Simulation summary

Calculations on Nb3Pd [Cmmm, no. 65] with AM05 yield an average v_F of 4.445 10⁵ m/s.

With TM, we obtain for ZrAuSn2 [P4/mmm] (on the lattice of ZrAuGe2) (remark: doubtful) an average v_F of 5.204 10⁵ m/s.